DFT (r2SCAN) gives the vacancy–H complex (V<sub>O</sub>–H<sub>i</sub>) in cubic Y<sub>2</sub>O<sub>3</sub> (charge +1, C1 symmetry, atom: the defect's H, with 4 Y and 4 O as neighbours) (remark: the H fills the vacancy) an on-site force constant along the stiffest axis (all other atoms fixed) of 4.36 eV/Å², an intermediate principal value of the onsite force-constant tensor Φ<sub>ii</sub> (all other atoms clamped) of 2.70 eV/Å², a minimum principal value of the onsite force-constant tensor Φ<sub>ii</sub> (all other atoms clamped) of 2.61 eV/Å² and a harmonic ZPE(H) − ZPE(D) of 50 meV. HSE06 ΔSCF on r2SCAN geometries predicts that an O atom (neighbours Zn at 1.98 Å (which has 4 O), Zn at 2.02 Å (5 O), In at 2.11 Å (6 O), In at 2.22 Å (6 O); 3.86 Å from the defect) at interstitial H (charge -1; as H on metal; nearest metals In at 1.8 Å, Zn at 1.9 Å, Ga at 2.7 Å, Zn at 2.8 Å and In at 3.6 Å) in a-InGaZnO (In:Ga:Zn = 2:1:2) (remark: not checked against measurements; a learned potential made the glass; usually not the lowest form at this charge; includes a lasting rearrangement of the glass; without the cell's charged background, about 0.2 eV higher per unit of positive charge) has an O 1s XPS binding energy shift vs. the mean over O atoms in the defect-free film of -0.65 eV. r2SCAN on HSE06 geometries predicts that the C–Li complex (C<sub>N</sub>–Li<sub>Al</sub>) in wurtzite AlN (charge -2, spin 1/2, about C3v symmetry, nucleus: Al with 4 N at 1.90 to 1.94 Å, 2.8 Å from the atom with the most spin) (remark: the isotropic part lacks core polarization) has a ²⁷Al isotropic hyperfine coupling constant of -8.75 MHz and a ²⁷Al anisotropic hyperfine constant b (A∥ = a + 2b) of 0.73 MHz. RPBE on r2SCAN geometries predicts that vanadium diffusion via vacancies in Ti<sub>2</sub>AlC (P6<sub>3</sub>/mmc) (starting from V on Al's site and a vacancy of Al, whose lowest pair has V moved to Ti's site) (remark: the same calculation in r2SCAN missed its lab check; an upper bound) has an extrinsic diffusion activation energy (fixed vacancy concentration) of 0.81 eV.